First-principles data

monoclinic ZrO2 (space group P21/c), vacancy of O next to a vacancy of Zr, charge -1, spin 1/2, on the O site with 3 Zr at a mean 2.09 Å, about C1 symmetry, nucleus: Zr with 7 O at 2.06 to 2.26 Å, 2.22 Å from the atom with the most spin | PBEsol on HSE06 geometries (remark: this charge is never the stable one; the isotropic part is numerically unsure by about 3 MHz; the isotropic part lacks core polarization) | isotropic ⁹¹Zr hyperfine coupling a: 10.1 MHz
hafnium zirconate (space group Pc, No. 7), vacancy on the hafnium sublattice (V<sub>Hf</sub>), polar orthorhombic phase, Hf and Zr in alternate (001) planes, charge -3, spin 1/2, about C1 symmetry, nucleus: Zr with 7 O at 2.00 to 2.31 Å, 2.14 Å from the atom with the most spin | PBEsol on HSE06 geometries (remark: this charge is never the stable one; the isotropic part is numerically unsure by about 3 MHz; the isotropic part lacks core polarization) | isotropic ⁹¹Zr hyperfine coupling a: 10.6 MHz